cubic Ca₄Al₆O₁₃ (I-43m, no. 217), point defect P_O (3-fold site), 1 in 26 | DFT-LDA (remark: doubtful) | calculated largest energy gap near the Fermi level: 1.503 eV
tetragonal SrIn₆Ga₂ (P4/mmm, no. 123), point defect Al_Ga, 1 in 8 | hybrid DFT (HSE06) | substitution energy: 0.3 eV
cubic K₃Bi, point defect Si_Bi, 1 in 8 | r2SCAN+D4 | total magnetization of the cell: 1 μB | highest spin moment of any atom: 0.601 μB
hexagonal AuCu₆Sn₅ (P-6m2, no. 187), point defect Pt_Cu (site 1 of 3), 1 in 18 | hybrid DFT (HSE06) (remark: doubtful) | substitution energy: -1.5 eV
Heusler FeCo2Ge (Fm-3m) | r2SCAN+rVV10 (remark: doubtful) | spin polarization near E_F: 18.37 %
orthorhombic LiTaO₃ (Cmcm, no. 63), point defect F_O (next to 2 Li and 1 Ta), 1 in 18 | DFT-LDA | total magnetization of the cell: 0.998 μB | highest spin moment of any atom: 0.289 μB
tetragonal YPt₃As(100) (I4mm, no. 107), 6.0 Å film | MS-B86bl | electron work function: 4.2 eV
trigonal Hf₂ZrSiC₄ (P3m1, no. 156) | optB86b-vdW | calculated largest energy gap near the Fermi level: 1.010 eV | calculated energy gap between occupied and unoccupied states: 1.010 eV